Calculated properties

formula  symmetry  case  method  result
La3Ni2O6  I4/mmm  N substituting for O (4-fold site), 1 in 18  DFT (r2SCAN)  a 3.990 Å; c-axis lattice parameter 19.41 Å; average distance from the impurity site to the 4 nearest atoms 2.326 Å; relative change in volume per atom 2.246 %
BaMnP  P4/nmm  -  DFT (PBEsol)  a 3.770 Å; c-axis lattice parameter 10.17 Å; ρ_calc 5.129 g/cm³; ⟨dNN⟩ 2.567 Å; shortest interatomic distance 2.281 Å
BiCaCu  P-62m  -  DFT (r2SCAN)  a 7.314 Å; c-axis lattice parameter 4.588 Å; ρ_calc 7.326 g/cm³; ⟨dNN⟩ 2.960 Å; shortest interatomic distance 2.858 Å
Ge₈SiSn₃  P3m1  P substitutional on Ge (site 4 of 8), 1/24 substitution  DFT (r2SCAN)  a 4.152 Å; c-axis lattice parameter 20.48 Å; average distance from the impurity site to the 4 nearest atoms 2.540 Å; relative change in volume per atom -0.156 %
delta-Al₃Ni₂  P-3m1  Fe substitutional on Ni, 1/18 substitution  DFT (r2SCAN)  a 4.004 Å; c-axis lattice parameter 4.873 Å; average distance from the impurity site to the 11 nearest atoms 2.510 Å; relative change in volume per atom 0.072 %
GdO₄V  I4₁/amd  C substitutional on O, 1/24 substitution  DFT (PBEsol)  a 7.208 Å; c-axis lattice parameter 6.326 Å; average distance from the dopant site to its nearest neighbor 1.867 Å; relative change in volume per atom 1.106 %
In₂NP  P3m1  S substitutional on P (site 1 of 2), 1/8 substitution  DFT (r2SCAN)  a 3.851 Å; c-axis lattice parameter 12.68 Å; average distance from the impurity site to the 4 nearest atoms 2.576 Å; relative change in volume per atom 0.216 %
STe₃Zn₄  Cm  -  DFT (r2SCAN)  a 13.90 Å; b-axis lattice constant 4.206 Å; c-axis lattice parameter 7.267 Å; conventional unit cell angle β 100.2 degrees
Ca₈In₂Pt  P-1  Sn substitutional on In, 1/6 substitution  DFT (r2SCAN)  a 5.395 Å; b-axis lattice constant 7.213 Å; c-axis lattice parameter 9.763 Å; average distance from the impurity site to the 9 nearest atoms 3.364 Å; relative change in volume per atom -0.345 %
CuGaTe₄Zn₂  I-42m  Sb substitutional on Te, 1/16 substitution  DFT (r2SCAN)  a 6.053 Å; c-axis lattice parameter 12.18 Å; average distance from the impurity site to the 4 nearest atoms 2.578 Å; relative change in volume per atom -0.170 %
Ga₂Se₄Zn  P-42m  Cd substitutional on Zn, 16.7% Cd-doped  hybrid DFT (HSE06)  a 5.482 Å; c-axis lattice parameter 5.721 Å; average distance from the impurity site to the 4 nearest atoms 2.625 Å; relative change in volume per atom 1.252 %
Mo₂N₄RuTi  P-3m1  F substitutional on N (next to 3 Mo and 3 Ru), 1/16 substitution  DFT (r2SCAN)  a 2.872 Å; c-axis lattice parameter 11.28 Å; average distance from the impurity site to the 6 nearest atoms 2.335 Å; relative change in volume per atom 2.142 %
AgGaLaSc  F-43m  -  DFT (r2SCAN)  a 7.241 Å; ρ_calc 6.323 g/cm³; ⟨dNN⟩ 3.136 Å; shortest interatomic distance 3.136 Å
tetragonal ClOY  P4/nmm  N substitutional on O, 1/8 substitution  DFT (r2SCAN)  a 3.945 Å; c-axis lattice parameter 6.564 Å; average distance from the impurity site to the 4 nearest atoms 2.292 Å; relative change in volume per atom 0.759 %
Ga₂In₂O₈Sn  P-1  Pb substitutional on In, 1/4 substitution  DFT (r2SCAN)  a 3.194 Å; b-axis lattice constant 6.359 Å; c-axis lattice parameter 8.551 Å; average distance from the impurity site to the 4 nearest atoms 2.172 Å; relative change in volume per atom 4.579 %
Ru4RhAl5  P4/mmm  -  DFT (r2SCAN)  a 2.981 Å; c-axis lattice parameter 14.91 Å; ρ_calc 8.049 g/cm³; ⟨dNN⟩ 2.575 Å; shortest interatomic distance 2.561 Å
B₁₂ErV₁₇  P4/m  -  DFT (PBEsol)  a 5.745 Å; c-axis lattice parameter 9.010 Å
BMg₃N₃  P6₃/m  -  hybrid DFT (HSE06)  a 6.019 Å; c-axis lattice parameter 4.471 Å
Ag₂InMg  Fm-3m  Cd substitutional on Ag, 1/16 substitution  DFT (r2SCAN)  a 6.711 Å; average distance from the impurity site to the 8 nearest atoms 2.965 Å; relative change in volume per atom 0.932 %
Pd₃RhTe₆  R3  Se substitutional on Te (site 2 of 2), 1/18 substitution  DFT (PBEsol)  a 7.045 Å; c-axis lattice parameter 16.11 Å; average distance from the impurity site to the 4 nearest atoms 2.592 Å; relative change in volume per atom -1.019 %
Au₂GaZr  -  (110)-cut slab, approximately 9 Å thick  DFT (PBEsol)  a 4.649 Å; b-axis lattice constant 6.574 Å; ⟨dNN⟩ 2.784 Å; separation of the outermost nuclei along the surface normal 7.503 Å
CCrN₄Ti₄  R3m  Hf substitutional on Ti (site 2 of 4), 1/16 substitution  DFT (r2SCAN)  a 3.015 Å; c-axis lattice parameter 36.66 Å; average distance from the impurity site to the 6 nearest atoms 2.196 Å; relative change in volume per atom 1.324 %
NbS₃SeW  P1  -  r2SCAN+D3(BJ)  a 3.289 Å; b-axis lattice constant 5.701 Å; c-axis lattice parameter 6.420 Å; ρ_calc 6.519 g/cm³; ⟨dNN⟩ 2.435 Å; average bond length from W to its 6 closest atoms 2.456 Å
Hf2Pt3Se5Te5  Cm  -  r2SCAN+D3(BJ)  a 32.24 Å; b-axis lattice constant 3.815 Å; c-axis lattice parameter 6.338 Å
Ir₂Si₂Sr  -  (100)-cut slab, ~8 Å thick, indexed on the ordered crystal's axes  DFT (PBEsol)  a 4.148 Å; b-axis lattice constant 10.06 Å; ⟨dNN⟩ 2.534 Å; separation of the outermost nuclei along the surface normal 6.547 Å
FeSc₆Te₂  P-62m  Mn substitutional on Fe, 25% Mn-doped  DFT (PBEsol)  a 7.608 Å; c-axis lattice parameter 3.751 Å; average distance from the impurity site to the 6 nearest atoms 2.593 Å; relative change in volume per atom 0.238 %
Ti4Mo2Si5  C2/c  Ga substituting for Si (next to 4 Mo, 2 Si and 4 Ti), 1 in 20  DFT (r2SCAN)  a 9.220 Å; b-axis lattice constant 16.50 Å; c-axis lattice parameter 5.022 Å; average distance from the impurity site to the 10 nearest atoms 2.691 Å; relative change in volume per atom 0.427 %
B1 NSc  -  Ca substitutional on Sc, 1/27 substitution  DFT (r2SCAN)  a 4.512 Å; average distance from the impurity site to the 6 nearest atoms 2.356 Å; relative change in volume per atom 0.943 %
marrite (AgAsPbS₃)  -  Cl substitutional on S (3-fold site), 1/12 substitution  DFT (r2SCAN)  a 6.363 Å; b-axis lattice constant 12.14 Å; c-axis lattice parameter 7.526 Å; average distance from the impurity site to the 3 nearest atoms 2.786 Å; relative change in volume per atom 2.155 %
Al₃Co₂Ni  P3m1  -  DFT (r2SCAN)  a 2.702 Å; c-axis lattice parameter 11.86 Å
La₅MgSc₂  I4mm  In substitutional on Mg, 1/4 substitution  DFT (PBEsol)  a 6.931 Å; c-axis lattice parameter 9.941 Å; average distance from the impurity site to the 12 nearest atoms 3.408 Å; relative change in volume per atom -0.458 %
CCr₂Ga MAX phase  -  Mo substitutional on Ga, 1/8 substitution  DFT (PBEsol)  a 2.820 Å; c-axis lattice parameter 12.52 Å; average distance from the impurity site to the 12 nearest atoms 2.729 Å; relative change in volume per atom 0.234 %